Simulation summary

Li<sub>6</sub>Cd<sub>2</sub>ZnSi<sub>3</sub>Se<sub>12</sub> (I-4, No. 82), (116) face | band alignment (HSE06, as a correction to r2SCAN+rVV10) (remark: about 0.4 eV more on a face of like energy) | height of the HSE06 conduction band edge above the water reduction level at pH 7: 0.50 eV | minimum HSE06 band-edge margin of the lowest-energy surface for straddling the water redox potentials at neutral pH: 0.50 eV
W<sub>3</sub>Mo<sub>6</sub>Se<sub>4</sub>S<sub>38</sub> (C2, No. 5), (001) face, against: water | band alignment (HSE06, as a correction to r2SCAN+rVV10) | height of the HSE06 conduction band edge above the water reduction level at pH 7: 0.25 eV | depth of the valence band edge below the water oxidation level at pH 7 with the HSE06 hybrid functional: 0.84 eV | minimum HSE06 band-edge margin of the lowest-energy surface for straddling the water redox potentials at neutral pH: 0.25 eV
AsPS<sub>3</sub> (P2<sub>1</sub>/c, No. 14), (010) face, against: water | band alignment (HSE06, as a correction to r2SCAN+rVV10) | height of the HSE06 conduction band edge above the water reduction level at pH 7: 0.60 eV | depth of the valence band edge below the water oxidation level at pH 7 with the HSE06 hybrid functional: 1.00 eV | minimum HSE06 band-edge margin of the lowest-energy surface for straddling the water redox potentials at neutral pH: 0.60 eV
ordered Ge<sub>0.125</sub>Si<sub>0.875</sub>C (P6<sub>3</sub>mc, No. 186), (11-20) face, against: water | band alignment (HSE06, as a correction to r2SCAN+rVV10) | height of the HSE06 conduction band edge above the water reduction level at pH 7: 0.77 eV | depth of the valence band edge below the water oxidation level at pH 7 with the HSE06 hybrid functional: 1.09 eV | minimum HSE06 band-edge margin of the lowest-energy surface for straddling the water redox potentials at neutral pH: 0.77 eV